Simulation summary

[r2SCAN+rVV10] short-circuited capacitor of tetragonal P42/nmc Hf₀.₅Zr₀.₅O₂(100) with Si-terminated CoSi₂(001) electrodes, 8 cation planes thick, ordered alloy, clamped to the polar phase's lattice, pseudocubic indices, fourfold axis in the plane along the polar phase's long axis, fluorite-type CoSi2 strained to fit the film, abrupt single-domain model, at the wider of its two interfaces (remark: not checked against measurements; the electrode is strained by up to 5.1%; the film didn't stay uniform, so its phase and any polarization are only the starting ones; the film reconstructed here): areal number density of film Hf to electrode Si contacts = 15.1 per nm², shortest Hf(film)–Si(electrode) distance = 2.96 Å, average contact length d_avg from hafnium in the film to silicon in the electrode = 3.10 Å